Simulation summary

DFT-HSE06 run on ZB AsGa, Coᵢ defect, charge +1, spin 1, about Td symmetry, nucleus: As with 4 Ga at 2.47 to 2.49 Å and 1 Co at 2.83 Å, 2.83 Å from the atom with the most spin, mean of 6 alike finished: arsenic-75 quadrupolar coupling constant CQ = 30.5 MHz, EFG asymmetry (Vxx − Vyy)/Vzz = 0.13, local spin population from Voronoi analysis = 0.000 electrons, Ns↑ − Ns↓ in the atom's PAW sphere = 0.003 electrons, spin-up minus spin-down p occupation in the atom's PAW sphere = -0.001 electrons, d-orbital spin population in the atom's PAW sphere = 0.001 electrons